Calculated properties

monoclinic Rb2KSbBr6 [No. 14], Mössbauer hyperfine parameters of 121Sb / r2SCAN+rVV10 / Sb IS vs. InSb -9.89 mm/s / Sb quadrupole interaction eQV_zz -0.60 mm/s / antimony electric field gradient (V_zz) 1.38 ×10²¹ V/m² / EFG asymmetry parameter η at the Sb site 0.31
orthorhombic BiSbO4 [No. 63], Mössbauer hyperfine parameters of 121Sb / DFT (r2SCAN) / Sb IS vs. InSb 9.20 mm/s / Sb quadrupole interaction eQV_zz -1.34 mm/s / antimony electric field gradient (V_zz) 3.06 ×10²¹ V/m² / EFG asymmetry parameter η at the Sb site 0.63
monoclinic La6Sb2TeSe3 [No. 12], Mössbauer hyperfine parameters of 121Sb / r2SCAN+rVV10 / Sb IS vs. InSb 1.20 mm/s / Sb quadrupole interaction eQV_zz 0.34 mm/s
Y5Sb4S [I4/m], 121Sb Mössbauer spectrum / r2SCAN+rVV10 / Sb IS vs. InSb 1.56 mm/s / Sb quadrupole interaction eQV_zz 0.31 mm/s / antimony electric field gradient (V_zz) -0.71 ×10²¹ V/m² / EFG asymmetry parameter η at the Sb site 0.09
orthorhombic CaPd5Sb2 [No. 71], Mössbauer hyperfine parameters of 121Sb / DFT (r2SCAN) / Sb IS vs. InSb 1.57 mm/s / Sb quadrupole interaction eQV_zz -6.24 mm/s / antimony electric field gradient (V_zz) 14.2 ×10²¹ V/m² / EFG asymmetry parameter η at the Sb site 0.48
Rb8Sb2Se [Immm], 121Sb Mössbauer spectrum / r2SCAN+rVV10 / Sb IS vs. InSb 1.02 mm/s / Sb quadrupole interaction eQV_zz 2.51 mm/s / antimony electric field gradient (V_zz) -5.72 ×10²¹ V/m² / EFG asymmetry parameter η at the Sb site 0.39
rhombohedral ScSb3Te6 [No. 166], Mössbauer hyperfine parameters of 121Sb / r2SCAN+rVV10 / Sb IS vs. InSb -6.05 mm/s / Sb quadrupole interaction eQV_zz 1.17 mm/s / antimony electric field gradient (V_zz) -2.68 ×10²¹ V/m² / EFG asymmetry parameter η at the Sb site 0.86
BaCdSbI [R-3m], 121Sb Mössbauer spectrum / r2SCAN+rVV10 / Sb IS vs. InSb 0.83 mm/s / Sb quadrupole interaction eQV_zz 3.21 mm/s / antimony electric field gradient (V_zz) -7.32 ×10²¹ V/m² / EFG asymmetry parameter η at the Sb site 0.00